Relaxed structures from a DFT study of interstitial O near the interface of Al2O3 on As-terminated In0.5Ga0.5As(001)

They can include metastable forms and reference structures, such as a clean host or a free molecule. Learned potentials proposed many of the starting structures, and made any amorphous part.

A periodic cell (Al58As56Ga24H4In24O82, charge -2), relaxed in r2SCAN:
248
Lattice="11.849 0 0 0 11.7451 0 -0.5169 -0.4714 31.2563" pbc="T T T"
As 0.898 0.742 0.238
As 8.01 2.076 0.173
As 8.136 7.789 0.247
As 4.218 4.791 0.261
As 10.801 5.034 0.447
H 5.324 5.827 0.364
As 0.83 6.7 0.534
As 9.643 9.741 0.615
As 3.479 9.415 0.679
In 0.024 2.851 1.516
In 5.835 8.808 1.539
Ga 2.686 11.562 1.596
Ga 8.582 0.086 1.693
In 5.812 3.03 1.657
Ga 2.723 5.836 1.936
Ga 9.062 6.064 1.865
In 11.741 8.748 1.918
As 4.167 1.412 2.979
As 10.14 1.494 3.064
As 7.47 4.511 3.088
As 4.267 7.31 3.203
As 7.306 10.282 3.169
As 1.478 4.214 3.266
As 1.456 10.258 3.326
As 10.191 7.399 3.523
In 5.715 0.033 4.609
Ga 2.912 2.844 4.647
Ga 8.765 2.937 4.553
In 11.647 0.026 4.654
In 5.808 5.83 4.678
Ga 2.878 8.764 4.679
Ga 8.703 8.887 4.746
In -0.061 5.743 4.757
As 7.373 1.493 6.039
As 1.479 1.441 6.106
As 4.213 4.349 6.118
As 10.078 4.348 6.136
As 1.51 7.308 6.135
As 7.344 7.37 6.14
As 4.189 10.289 6.129
As 10.088 10.327 6.164
Ga 2.817 -0.008 7.599
Ga 8.725 0.059 7.57
In -0.115 2.916 7.594
In 5.808 2.923 7.587
Ga 2.854 5.851 7.586
Ga 8.733 5.896 7.57
In 5.777 8.843 7.638
In 11.722 8.8 7.567
As 4.187 1.483 9.04
As 10.101 1.476 9.04
As 1.464 4.425 9.038
As 7.344 4.457 9.027
As 10.102 7.359 9.029
As 1.446 10.282 9.042
As 4.173 7.341 9.052
As 7.392 10.343 9.05
Ga 8.724 2.988 10.447
In -0.151 0.001 10.526
In 5.82 0.079 10.536
Ga 2.831 2.968 10.509
In -0.169 5.873 10.51
Ga 2.808 8.815 10.516
Ga 8.765 8.872 10.514
In 5.745 5.895 10.56
As 1.411 1.548 11.932
As 10.049 4.399 11.93
As 1.404 7.358 11.946
As 7.365 7.411 11.936
As 4.201 10.332 11.898
As 7.415 1.584 11.984
As 4.162 4.41 12.029
As 10.115 10.323 12.029
Ga 2.833 0.081 13.314
Ga 8.703 5.905 13.372
In 5.834 8.95 13.421
Ga 8.805 0.168 13.484
In 11.589 2.926 13.451
In 5.836 3.012 13.539
Ga 2.697 5.872 13.451
In -0.145 8.807 13.501
As 4.172 7.407 14.691
As 4.155 1.513 14.838
As 1.51 10.397 14.758
As 1.245 4.406 14.907
As 10.005 7.301 14.865
As 7.438 10.473 14.868
As 7.449 4.521 15.001
As 10.168 1.501 15.134
Ga 2.942 8.954 16.191
In 5.732 6.012 16.329
Ga 8.85 8.978 16.291
In 5.615 -0.016 16.365
Ga 2.731 2.894 16.393
In 11.507 5.844 16.499
In 0.038 -0.061 16.56
Ga 8.864 3.16 16.574
As 3.402 5.208 17.036
As 0.836 8.056 17.384
As 6.715 8.144 17.522
H 8.373 0.491 17.668
As 2.222 0.783 17.722
As 7.311 1.567 17.711
As 10.761 9.61 17.849
As 4.753 9.737 17.851
As 10.216 4.442 18.335
H 1.199 7.805 18.833
Al 3.314 4.273 19.134
O 3.952 2.727 19.198
O 9.476 -0.278 19.772
O -0.095 1.684 19.752
O 1.635 4.559 19.826
O 6.965 5.861 19.801
Al 6.964 7.788 19.926
Al 8.738 5.665 19.951
Al 1.497 0.759 20.072
Al 7.42 1.712 20.15
Al 0.554 3.236 20.278
O 6.878 9.538 20.276
Al 10.293 1.058 20.413
O 8.801 7.46 20.445
O 4.343 0.284 20.546
O 9.057 2.34 20.506
Al 8.233 10.607 20.545
Al 4.466 1.978 20.609
O 3.955 5.166 20.595
Al 5.508 10.767 20.618
O 6.128 2.747 20.74
O 7.028 0.128 20.889
Al 5.588 5.674 20.88
O 1.964 2.211 21.081
Al 2.254 5.659 21.146
O 5.538 7.43 21.137
O 0.925 11.26 21.11
O 2.674 7.384 21.48
O 8.833 4.915 21.606
O 0.454 6.211 21.64
O 11.374 3.507 21.766
Al 9.792 8.197 21.765
O -0.342 8.688 21.921
O 9.132 9.871 21.92
Al 9.264 3.248 22.048
Al 4.193 8.188 22.04
O 4.71 9.915 22.046
O 10.407 0.908 22.263
O 4.292 2.592 22.404
O 6.286 5.027 22.403
Al 1.099 7.692 22.407
Al 0.59 10.201 22.369
Al 6.098 3.212 22.466
O 2.013 4.552 22.599
O 7.755 2.454 22.697
Al 2.534 2.865 22.655
Al 0.23 4.863 22.7
Al 7.898 5.811 22.902
O 9.233 7.081 23.049
Al 9.779 11.114 22.986
O 1.892 9.285 23.064
Al 11.275 2.029 23.411
O 1.173 2.196 23.649
Al 4.776 10.898 23.577
O 5.857 0.674 23.742
O 9.985 3.186 23.719
O 11.337 10.729 23.721
O 4.105 7.634 23.759
O 8.451 -0.168 23.995
Al 7.471 1.317 23.997
O 3.505 0.436 24.149
O 1.291 7.176 24.115
O 5.992 3.102 24.303
O 7.038 6.988 24.266
O 8.213 4.835 24.396
O -0.338 5.1 24.368
O 6.125 9.936 24.397
Al 4.606 1.858 24.463
Al 2.583 8.479 24.56
O 3.235 3.18 24.741
Al 8.755 7.48 24.733
Al 5.378 7.121 24.84
O 9.021 9.139 24.911
O 3.741 9.89 24.857
Al 9.889 4.505 25.008
Al 7.751 10.256 25.008
O 11.202 1.378 25.114
Al 6.62 4.536 25.1
Al 1.652 2.396 25.348
O 5.1 5.425 25.333
Al 0.872 5.984 25.345
Al -0.294 -0.366 25.35
O 7.964 1.602 25.722
Al 2.957 11.341 25.674
Al 3.637 4.522 25.868
O 9.655 6.517 25.918
O 1.234 10.687 25.886
O 2.498 5.793 26.012
Al 5.302 9.793 26.01
O 4.97 1.818 26.292
O 2.205 8.373 26.322
O 2.422 1.176 26.362
Al 9.728 1.588 26.364
O 9.82 3.478 26.437
O 0.936 3.56 26.371
O 5.298 8.029 26.369
O 10.206 -0.248 26.5
O 7.042 10.234 26.636
Al 6.617 2.199 26.706
O 6.793 3.977 26.746
O 0.337 6.575 26.931
O 4.336 10.993 26.918
Al 10.601 7.325 27.226
O 11.125 9.032 27.298
Al 1.085 9.458 27.327
O 3.542 3.735 27.498
Al 2.135 6.918 27.495
Al 3.537 1.913 27.574
Al 10.574 10.616 27.979
Al 1.049 3.511 28.1
Al 5.176 7.513 28.087
O 9.45 1.782 28.22
Al 9.655 3.579 28.219
O 3.792 6.424 28.296
O 8.353 8.324 28.306
Al 7.65 9.907 28.274
O 6.948 1.881 28.373
Al 6.73 4.708 28.351
O 0.418 10.97 28.389
O 6.551 6.447 28.457
O 1.856 2.003 28.679
O 1.758 8.357 28.666
Al 4.737 11.097 28.674
O 11.286 3.942 28.763
O 8.433 4.766 28.791
O 1.648 5.093 28.833
O 10.304 6.603 28.837
O 4.668 9.041 28.838
O 9.039 10.95 28.784
O 4.475 1.213 28.939
Al 3.562 4.779 29.015
Al 8.117 0.733 29.12
Al 8.409 6.74 29.09
O 6.516 11.04 29.064
O 5.437 3.94 29.249
O 2.941 10.946 29.202
Al 1.507 0.331 29.343
Al -0.186 5.55 29.49
Al 3.019 9.19 29.601
Al 5.743 2.205 29.659
H 9.588 9.417 30.45

A periodic cell (Al58As56Ga24H4In24O82), relaxed in HSE06:
248
Lattice="11.849 0 0 0 11.7451 0 -0.5169 -0.4714 31.2563" pbc="T T T"
As 7.939 2.1 0.19
As 4.179 4.771 0.222
As 0.922 0.759 0.26
As 8.138 7.802 0.285
As 10.703 4.937 0.429
H 5.277 5.815 0.352
As 0.715 6.593 0.487
As 9.625 9.755 0.63
As 3.481 9.398 0.669
In 0.002 2.835 1.55
In 5.828 8.799 1.548
Ga 2.694 11.546 1.608
Ga 8.55 0.074 1.724
In 5.766 3.017 1.66
Ga 2.667 5.812 1.892
Ga 9.05 6.022 1.887
In 11.743 8.704 1.86
As 4.165 1.392 3.013
As 10.121 1.47 3.087
As 7.43 4.484 3.106
As 4.238 7.278 3.179
As 7.29 10.255 3.202
As 1.46 4.208 3.287
As 1.437 10.213 3.307
As 10.201 7.389 3.513
In 5.72 0.017 4.638
In 11.638 -0.023 4.646
Ga 8.747 2.916 4.57
Ga 2.908 2.83 4.661
In 5.776 5.812 4.675
Ga 2.865 8.732 4.672
In -0.07 5.744 4.769
Ga 8.709 8.855 4.761
As 1.468 1.408 6.104
As 7.385 1.458 6.087
As 7.341 7.322 6.15
As 4.19 10.254 6.14
As 4.238 4.31 6.16
As 10.086 4.326 6.152
As 1.513 7.282 6.17
As 10.103 10.29 6.197
Ga 2.831 -0.02 7.591
Ga 8.747 0.022 7.611
In -0.113 2.88 7.592
In 5.851 2.9 7.638
Ga 2.865 5.808 7.601
Ga 8.736 5.857 7.586
In -0.109 8.778 7.6
In 5.787 8.805 7.631
As 4.215 1.446 9.077
As 10.143 1.443 9.096
As 1.472 4.368 9.065
As 7.421 4.394 9.116
As 4.211 7.285 9.071
As 10.112 7.317 9.055
As 1.468 10.289 9.064
As 7.395 10.29 9.079
Ga 2.857 2.93 10.533
In 11.673 5.804 10.504
Ga 2.852 8.806 10.469
Ga 8.776 8.822 10.53
In -0.095 0.001 10.582
In 5.846 0.034 10.56
Ga 8.817 2.93 10.566
In 5.779 5.831 10.575
As 1.373 7.392 11.859
As 4.263 10.239 11.933
As 1.514 1.498 12.046
As 7.408 7.315 11.975
As 10.143 10.295 12.031
As 7.419 1.535 12.058
As 10.225 4.3 12.104
As 4.194 4.356 12.08
Ga 2.763 6.003 13.271
Ga 2.894 -0.064 13.375
Ga 8.731 5.783 13.397
Ga 8.874 0.13 13.496
In -0.157 8.761 13.485
In 5.915 8.879 13.451
In 5.789 2.891 13.632
In 0.026 2.895 13.704
As 4.077 7.465 14.682
As 1.437 10.354 14.793
As 10.004 7.242 14.856
As 7.574 10.35 14.878
As 4.284 1.218 14.97
As 7.406 4.429 15.045
As 1.41 4.827 15.032
As 10.231 1.487 15.21
In 5.571 5.96 16.132
Ga 2.898 9.018 16.24
Ga 8.828 8.815 16.331
In 5.861 -0.229 16.424
As 3.246 4.374 16.548
In -0.059 -0.191 16.629
Ga 8.75 2.993 16.601
In 11.46 5.985 16.59
Ga 3.204 1.971 17.108
As 6.591 7.993 17.484
As 0.823 8.099 17.509
As 4.703 9.631 17.84
H 8.476 0.457 17.877
As 7.339 1.453 17.906
As 10.676 9.518 17.93
As 2.121 0.081 18.071
As 10.076 4.494 18.275
O 3.939 2.741 18.885
Al 3.076 4.247 18.943
H 1.166 7.844 18.961
O 1.484 4.484 19.733
O 9.587 11.401 19.729
O 6.89 5.863 19.762
O -0.022 1.811 19.928
Al -0.091 3.603 19.897
Al 6.906 7.801 19.898
Al 8.637 5.665 19.961
O 4.612 0.315 20.243
O 3.877 5.219 20.241
O 6.916 9.575 20.178
Al 1.503 0.86 20.287
Al 7.411 1.745 20.449
O 8.759 7.436 20.384
Al 10.378 0.942 20.505
Al 4.328 1.973 20.458
O 9.144 2.261 20.505
Al 8.314 10.607 20.526
O 5.99 2.801 20.685
Al 5.636 10.797 20.689
Al 5.49 5.695 20.807
O 7.146 0.09 21.046
Al 2.205 5.681 21.024
O 2.572 2.039 21.103
O 5.461 7.461 21.086
O 0.848 -0.313 21.365
O 2.638 7.396 21.401
O 11.158 3.705 21.595
O 8.745 4.877 21.564
O 0.488 6.094 21.686
Al 9.759 8.153 21.709
O 11.484 8.625 21.876
O 9.118 9.805 21.883
Al 9.345 3.248 21.996
Al 4.116 8.243 22.012
O 4.684 9.983 22.018
O 10.396 0.668 22.306
Al 6.083 3.273 22.44
O 6.225 5.078 22.357
Al 1.071 7.624 22.399
Al 0.508 10.155 22.421
O 7.712 2.427 22.508
O 2.265 4.644 22.452
O 4.432 2.624 22.595
Al 2.692 2.964 22.664
Al 0.418 4.613 22.718
Al 7.899 5.757 22.891
O 9.086 7.113 23
O 1.872 9.251 23.017
Al 9.648 10.829 23.213
Al 11.364 1.794 23.29
O 0.997 2.782 23.333
Al 4.718 10.928 23.59
O 10.019 2.878 23.692
O 4.056 7.661 23.725
O 5.844 0.67 23.823
O 11.273 10.524 23.843
O 8.387 -0.04 24.031
Al 7.415 1.461 24.011
O 3.458 0.474 24.117
O 1.21 7.206 24.129
O 6.19 3.109 24.327
O 8.34 4.748 24.329
O -0.382 5.048 24.329
Al 4.594 1.904 24.41
O 6.983 6.771 24.412
O 6.038 9.909 24.359
O 8.893 9.32 24.547
Al 2.52 8.494 24.567
O 3.116 3.153 24.661
Al 8.681 7.602 24.677
O 0.156 1.174 24.804
Al 5.262 7.062 24.836
O 3.685 9.916 24.847
Al 9.961 4.211 24.88
Al 7.603 10.383 24.943
Al 6.664 4.695 25.064
Al 1.499 2.326 25.245
O 4.984 5.354 25.257
Al 0.743 6.029 25.353
Al -0.155 11.325 25.355
Al 2.963 -0.35 25.68
O 7.869 1.626 25.803
Al 3.505 4.494 25.81
O 1.316 10.634 25.943
O 2.381 5.778 25.989
O 9.541 6.893 25.97
Al 5.237 9.768 25.984
O 4.89 1.966 26.249
O 2.404 1.21 26.344
O 0.877 3.53 26.313
O 5.24 8.012 26.335
O 2.201 8.343 26.334
O 9.832 3.403 26.448
O 10.363 0.078 26.458
Al 9.46 1.635 26.62
O 7.015 10.184 26.586
Al 6.515 2.363 26.684
O 6.808 4.127 26.719
O 0.24 6.661 26.945
O 4.364 11.046 26.874
O 11.101 9.217 27.24
Al 10.527 7.516 27.256
Al 1.103 9.472 27.35
Al 3.464 1.97 27.546
O 3.436 3.783 27.479
Al 2.102 6.901 27.493
Al 1.064 3.579 28.031
Al 10.608 10.806 27.953
Al 5.155 7.566 28.074
Al 7.651 9.974 28.225
Al 9.656 3.68 28.29
Al 6.728 4.823 28.335
O 3.792 6.467 28.267
O 9.336 1.906 28.384
O 6.86 1.991 28.35
O 8.386 8.428 28.354
O 0.433 11.057 28.406
O 6.553 6.556 28.469
O 9.008 11.094 28.634
Al 4.721 11.167 28.633
O 1.825 2.071 28.674
O 11.306 4.062 28.715
O 1.641 5.23 28.73
O 1.746 8.389 28.678
O 8.43 4.878 28.773
O 4.671 9.11 28.799
O 4.432 1.279 28.899
O 10.297 6.731 28.854
Al 3.579 4.832 28.976
O 6.522 11.131 29.003
Al 7.948 0.775 29.15
Al 8.408 6.836 29.111
O 5.396 4.049 29.186
O 2.949 10.992 29.189
Al -0.129 5.699 29.348
Al 1.524 0.401 29.358
Al 5.661 2.31 29.639
Al 3.026 9.237 29.592
H 9.5 9.484 30.448

A periodic cell (Al58As56Ga24H4In24O82, charge -2), relaxed in HSE06:
248
Lattice="11.849 0 0 0 11.7451 0 -0.5169 -0.4714 31.2563" pbc="T T T"
As 7.994 2.121 0.149
As 0.88 0.736 0.235
As 4.212 4.792 0.242
As 8.127 7.791 0.278
As 10.722 4.973 0.441
H 5.306 5.838 0.381
As 0.739 6.625 0.531
As 9.617 9.737 0.633
As 3.443 9.391 0.68
In -0.015 2.828 1.519
In 5.804 8.801 1.536
In 5.788 3.012 1.621
Ga 2.666 11.552 1.593
Ga 8.55 0.09 1.673
Ga 2.682 5.811 1.905
Ga 9.032 6.026 1.884
In 11.718 8.714 1.896
As 4.152 1.4 2.967
As 10.106 1.473 3.061
As 7.419 4.483 3.089
As 4.232 7.286 3.179
As 7.277 10.273 3.155
As 1.444 4.194 3.253
As 1.421 10.232 3.306
As 10.173 7.382 3.517
Ga 8.726 2.912 4.547
In 5.685 0.01 4.597
In 11.61 -0.011 4.636
Ga 2.88 2.819 4.633
In 11.76 5.721 4.744
In 5.761 5.807 4.664
Ga 2.844 8.736 4.661
Ga 8.671 8.864 4.733
As 7.34 1.46 6.036
As 1.442 1.407 6.087
As 4.183 4.321 6.111
As 10.055 4.322 6.123
As 1.478 7.279 6.127
As 7.307 7.34 6.123
As 4.163 10.259 6.111
As 10.062 10.296 6.158
Ga 2.785 -0.043 7.581
Ga 8.695 0.024 7.566
In 5.775 2.891 7.574
In 11.705 2.885 7.575
Ga 2.822 5.819 7.581
Ga 8.702 5.864 7.553
In 5.746 8.81 7.62
In 11.692 8.766 7.555
As 4.163 1.44 9.025
As 10.082 1.442 9.029
As 1.429 4.385 9.031
As 7.313 4.419 9.012
As 4.151 7.309 9.044
As 10.077 7.321 9.016
As 1.417 10.243 9.03
As 7.358 10.3 9.043
Ga 8.692 2.944 10.432
In -0.172 -0.036 10.509
In 5.788 0.035 10.525
Ga 2.804 2.921 10.493
In 11.651 5.837 10.499
In 5.719 5.855 10.543
Ga 2.783 8.78 10.51
Ga 8.736 8.823 10.503
As 1.387 1.501 11.926
As 10.022 4.354 11.914
As 1.379 7.315 11.938
As 7.333 7.361 11.93
As 4.179 10.294 11.902
As 7.384 1.537 11.974
As 4.152 4.353 12.007
As 10.095 10.281 12.005
Ga 2.819 0.05 13.324
In 11.557 2.881 13.427
Ga 2.683 5.809 13.421
Ga 8.67 5.843 13.361
In 5.807 8.899 13.415
Ga 8.776 0.106 13.462
In 5.807 2.954 13.534
In -0.163 8.781 13.479
As 4.158 7.329 14.664
As 9.98 7.265 14.822
As 1.49 10.356 14.757
As 4.146 1.47 14.87
As 1.25 4.323 14.876
As 7.402 10.43 14.861
As 7.41 4.465 15.017
As 10.169 1.421 15.11
Ga 2.957 8.906 16.14
In 5.67 5.943 16.345
Ga 8.821 8.927 16.258
In 5.602 -0.066 16.398
Ga 2.729 2.848 16.438
In 11.565 5.852 16.377
Ga 8.789 2.996 16.514
In 0.048 -0.111 16.582
As 3.322 5.193 17.055
As 0.824 8.032 17.34
As 6.679 8.094 17.486
H 8.397 0.4 17.736
As 2.193 0.771 17.78
As 7.318 1.462 17.801
As 10.742 9.551 17.805
As 4.714 9.653 17.802
As 10.146 4.534 18.226
H 1.158 7.721 18.784
O 4.057 2.729 19.177
Al 3.28 4.206 19.151
O 1.593 4.489 19.846
O 6.958 5.879 19.795
O 9.656 11.433 19.779
O -0.015 1.893 19.871
Al 0.007 3.668 19.872
Al 8.722 5.695 19.926
Al 6.96 7.807 19.904
Al 1.506 0.926 20.159
O 6.965 9.573 20.226
Al 7.441 1.718 20.271
O 4.613 0.277 20.45
O 8.819 7.467 20.425
Al 10.429 1.033 20.462
O 9.133 2.294 20.49
Al 8.368 10.607 20.504
O 3.946 5.158 20.582
Al 4.354 1.948 20.666
O 6.125 2.737 20.804
Al 5.704 10.793 20.759
Al 5.58 5.681 20.879
O 7.226 0.109 21.021
O 5.55 7.452 21.132
O 0.735 11.402 21.106
O 2.518 1.922 21.218
Al 2.26 5.635 21.15
O 8.853 4.888 21.524
O 2.712 7.381 21.491
O 11.236 3.724 21.585
O 0.509 6.222 21.648
Al 9.772 8.198 21.781
O -0.351 8.686 21.925
O 9.156 9.87 21.935
Al 9.391 3.243 22.007
Al 4.216 8.22 22.053
O 4.792 9.942 22.095
O 10.399 0.919 22.32
Al 0.552 10.241 22.33
O 6.327 5.062 22.408
Al 1.13 7.722 22.382
Al 6.171 3.227 22.511
O 4.424 2.655 22.592
O 2.022 4.502 22.571
O 7.849 2.475 22.693
Al 2.625 2.843 22.728
Al 0.254 4.828 22.663
Al 7.981 5.709 22.824
O 9.067 7.121 23.041
O 1.899 9.353 22.994
Al 9.757 11.113 23.013
Al 11.287 1.916 23.517
O 1.153 2.211 23.61
Al 4.814 10.951 23.623
O 10.121 3.184 23.7
O 11.328 10.747 23.742
O 5.918 0.718 23.788
O 4.101 7.689 23.776
Al 7.529 1.368 24.025
O 8.473 -0.161 24.06
O 1.287 7.275 24.107
O 3.56 0.49 24.169
O 8.336 4.825 24.326
O -0.302 5.158 24.338
Al 4.66 1.944 24.439
O 6.145 3.17 24.382
O 6.126 9.962 24.44
Al 2.565 8.564 24.545
O 6.961 6.76 24.595
O 3.177 3.183 24.738
Al 8.675 7.404 24.79
Al 5.255 7.1 24.94
O 8.939 9.071 24.921
O 3.737 9.941 24.861
Al 9.966 4.494 24.997
Al 6.664 4.779 25.058
Al 7.748 10.261 25.051
O 11.307 1.379 25.217
Al 1.597 2.384 25.346
O 4.984 5.397 25.33
Al 0.86 6.086 25.326
Al -0.289 11.354 25.392
Al 2.98 -0.35 25.676
O 8.017 1.657 25.74
Al 3.553 4.514 25.869
O 9.68 6.526 25.938
O 1.257 10.703 25.884
O 2.463 5.83 26.012
Al 5.296 9.818 26.039
O 4.971 1.935 26.285
O 2.203 8.407 26.311
O 2.416 1.2 26.371
Al 9.743 1.617 26.421
O 9.867 3.497 26.445
O 0.938 3.573 26.373
O 5.224 8.067 26.417
O 10.193 -0.231 26.512
Al 6.635 2.381 26.606
O 6.853 4.153 26.704
O 7.034 10.223 26.673
O 0.334 6.637 26.933
O 4.347 11.045 26.922
Al 10.596 7.374 27.232
O 11.13 9.081 27.297
Al 1.095 9.489 27.327
O 3.482 3.77 27.516
Al 2.143 6.959 27.488
Al 3.542 1.954 27.556
Al 10.577 10.654 28.004
Al 1.077 3.552 28.095
Al 5.17 7.568 28.136
O 9.46 1.835 28.247
Al 9.672 3.636 28.231
O 6.954 1.991 28.293
Al 6.751 4.798 28.332
O 3.792 6.473 28.311
Al 7.661 9.951 28.304
O 8.389 8.381 28.359
O 0.428 11.008 28.383
O 6.561 6.53 28.493
O 1.851 2.036 28.69
O 1.782 8.409 28.658
Al 4.747 11.165 28.675
O 11.31 3.997 28.764
O 8.449 4.834 28.791
O 1.652 5.162 28.818
O 10.327 6.657 28.847
O 9.04 11.011 28.793
O 4.486 1.272 28.922
O 4.69 9.108 28.874
Al 3.576 4.824 29.009
Al 8.075 0.795 29.072
Al 8.432 6.79 29.124
O 6.535 11.13 29.052
O 5.439 4.02 29.204
O 2.96 11.002 29.223
Al 1.511 0.372 29.348
Al -0.135 5.616 29.435
Al 5.76 2.284 29.59
Al 3.029 9.248 29.611
H 9.536 9.423 30.462

A periodic cell (Al58As56Ga24H4In24O82, charge -2), relaxed in HSE06:
248
Lattice="11.849 0 0 0 11.7451 0 -0.5169 -0.4714 31.2563" pbc="T T T"
As 0.892 0.719 0.222
As 7.972 2.149 0.187
As 4.156 4.729 0.194
As 8.11 7.758 0.277
As 10.61 4.807 0.373
H 5.244 5.765 0.432
As 0.61 6.483 0.453
As 3.429 9.334 0.63
As 9.59 9.706 0.647
In 11.775 2.744 1.548
In 5.766 8.728 1.542
In 5.729 2.922 1.623
Ga 2.628 11.461 1.595
Ga 8.508 0.029 1.698
Ga 2.59 5.71 1.855
Ga 8.988 5.91 1.851
In 11.676 8.581 1.867
As 4.114 1.288 2.983
As 10.069 1.369 3.101
As 7.361 4.384 3.102
As 4.166 7.17 3.156
As 7.246 10.17 3.181
As 1.4 4.1 3.268
As 1.372 10.104 3.291
As 10.128 7.256 3.502
Ga 2.833 2.69 4.645
Ga 8.667 2.796 4.572
In 5.639 11.63 4.624
In 5.686 5.684 4.671
Ga 2.788 8.601 4.661
In 11.56 11.578 4.655
In 11.702 5.607 4.765
Ga 8.629 8.715 4.75
As 1.41 1.244 6.104
As 7.308 1.309 6.073
As 4.162 4.149 6.146
As 10.02 4.176 6.149
As 7.269 7.175 6.148
As 4.125 10.099 6.126
As 1.442 7.132 6.158
As 10.032 10.125 6.192
In 5.746 2.707 7.641
In 11.664 2.711 7.592
Ga 2.78 5.633 7.595
Ga 8.659 5.686 7.598
In 5.701 8.636 7.642
In 11.651 8.592 7.613
Ga 2.748 11.521 7.611
Ga 8.655 11.59 7.599
As 4.146 1.214 9.089
As 10.06 1.252 9.06
As 1.401 4.187 9.062
As 7.315 4.212 9.09
As 4.13 7.091 9.061
As 10.046 7.119 9.078
As 1.401 10.048 9.091
As 7.326 10.1 9.079
Ga 2.773 2.707 10.525
Ga 8.705 2.723 10.522
Ga 2.761 8.524 10.545
In 5.685 5.639 10.588
In 11.621 5.614 10.557
Ga 8.68 8.605 10.557
In 5.751 11.519 10.611
In 11.642 11.519 10.551
As 1.381 1.281 11.98
As 7.358 1.302 12.029
As 10.067 4.104 12.036
As 1.375 7.058 12.012
As 7.297 7.113 12.007
As 4.2 9.93 11.983
As 10.071 10.055 12.028
As 4.131 4.112 12.054
Ga 2.812 11.48 13.283
Ga 8.635 5.578 13.425
Ga 8.746 -0.154 13.495
Ga 2.693 5.54 13.503
In -0.198 8.543 13.501
In -0.187 2.674 13.596
In 5.79 2.723 13.6
In 5.742 8.499 13.625
As 4.137 1.114 14.807
As 9.952 7.035 14.846
As 1.46 10.113 14.765
As 7.393 10.135 14.903
As 4.085 6.901 14.962
As 10.136 1.194 15.125
As 1.358 4.12 15.132
As 7.332 4.267 15.102
Ga 2.898 8.69 16.188
Ga 8.755 8.634 16.343
Ga 2.728 2.365 16.425
In 5.602 11.384 16.409
Ga 8.744 2.767 16.515
In 11.482 5.668 16.46
In -0.056 11.361 16.562
In 5.582 5.521 16.753
As 0.762 7.857 17.4
As 6.623 7.801 17.626
H 8.421 0.139 17.778
As 2.126 0.406 17.793
As 7.323 1.191 17.796
As 4.478 3.341 17.769
As 4.636 9.402 17.821
As 10.679 9.352 17.855
As 9.958 4.382 18.21
H 1.094 7.572 18.85
O 6.48 4.926 19.42
Al 3.001 3.969 19.47
O 1.393 4.684 19.763
Al 8.156 5.126 19.816
O 0.007 1.979 19.852
Al -0.159 3.755 19.904
O 9.702 11.39 19.9
Al 1.565 1.064 20.057
Al 7.124 8.057 20.054
O 6.729 9.763 20.074
Al 7.488 1.597 20.24
O 8.877 8.672 20.318
O 4.492 0.344 20.381
Al 10.452 1.052 20.429
O 9.128 2.251 20.461
O 3.806 5.204 20.521
O 2.74 2.491 20.633
Al 8.396 10.442 20.556
Al 5.572 5.714 20.712
Al 4.493 1.969 20.787
O 6.142 2.609 20.799
O 7.71 6.57 20.793
Al 5.66 10.92 20.792
Al 2.17 5.896 21.04
O 5.418 7.493 20.985
O 7.226 0.087 21.093
O 0.958 -0.042 21.264
O 8.817 4.596 21.427
O 2.63 7.59 21.421
O 0.42 6.426 21.594
O 11.306 3.738 21.695
Al 9.778 8.531 21.822
O -0.325 8.965 21.915
Al 4.199 8.302 21.985
Al 9.371 3.083 22.093
O 4.748 10.049 22.096
O 9.078 10.116 22.243
O 10.434 1.135 22.309
O 6.275 5.066 22.325
Al 8.039 5.832 22.425
Al 1.077 7.916 22.38
Al 0.608 10.465 22.389
O 4.421 2.681 22.523
Al 6.249 3.283 22.486
O 2.045 4.833 22.514
Al 0.244 5.037 22.628
O 7.835 2.401 22.73
Al 2.774 3.288 22.793
O 9.154 7.222 22.91
O 1.897 9.501 23.047
Al 9.778 11.389 23.114
O 1.341 2.469 23.348
Al -0.375 2.178 23.362
Al 4.803 11.003 23.645
O 4.068 7.798 23.729
O 5.894 0.772 23.839
O 10.1 3.184 23.795
O 11.362 10.959 23.772
Al 7.489 1.416 24.132
O 8.353 5.036 24.141
O 1.246 7.387 24.086
O 3.552 0.58 24.158
O 8.522 -0.035 24.258
O 6.143 3.259 24.341
O -0.302 5.24 24.304
O 6.139 10.006 24.411
Al 4.662 2.019 24.458
Al 2.564 8.665 24.537
O 3.232 3.343 24.648
O 6.913 6.876 24.609
Al 8.668 7.358 24.663
Al 6.666 4.955 24.904
Al 5.221 7.219 24.912
O 3.757 10.039 24.886
O -0.032 1.567 25.026
Al 9.925 4.619 24.959
O 8.922 9.013 25.006
Al 7.772 10.245 25.017
Al 1.573 2.457 25.234
O 4.951 5.501 25.256
Al 0.848 6.179 25.315
Al -0.126 -0.127 25.367
Al 3.012 -0.23 25.689
O 7.937 1.802 25.83
Al 3.533 4.644 25.847
O 9.7 6.536 25.87
O 1.32 10.826 25.912
O 2.474 5.989 25.984
Al 5.313 9.925 26.031
O 2.462 1.356 26.324
O 4.948 2.096 26.286
O 1.063 3.755 26.27
O 2.184 8.516 26.295
O 5.182 8.183 26.399
O 10.364 0.165 26.487
O 9.859 3.614 26.454
Al 9.58 1.818 26.557
Al 6.579 2.595 26.633
O 6.852 4.351 26.617
O 7.036 10.318 26.642
O 0.313 6.76 26.927
O 4.383 11.184 26.914
Al 10.554 7.524 27.133
O 11.1 9.254 27.215
Al 1.086 9.602 27.302
O 3.472 3.908 27.506
Al 2.159 7.078 27.472
Al 3.522 2.092 27.55
Al 10.599 10.854 27.924
Al 1.131 3.711 28.004
Al 5.183 7.721 28.116
O 9.396 2.038 28.344
O 6.911 2.199 28.322
Al 9.688 3.823 28.274
Al 6.755 4.974 28.257
O 3.817 6.622 28.308
Al 7.671 10.102 28.266
O 8.388 8.544 28.397
O 0.44 11.128 28.369
O 6.576 6.698 28.456
O 1.776 8.535 28.641
O 1.829 2.165 28.651
O 11.36 4.181 28.674
O 1.691 5.355 28.733
O 9.04 11.2 28.67
Al 4.754 11.311 28.665
O 8.443 5.011 28.755
O 10.32 6.822 28.778
O 4.473 1.425 28.922
O 4.71 9.262 28.862
Al 3.618 4.971 28.986
O 6.552 11.297 29.015
Al 8.002 0.935 29.085
Al 8.426 6.936 29.101
O 5.439 4.218 29.168
O 2.976 11.13 29.233
Al 1.515 0.493 29.336
Al -0.074 5.826 29.26
Al 5.713 2.475 29.614
Al 3.039 9.366 29.591
H 9.485 9.433 30.47
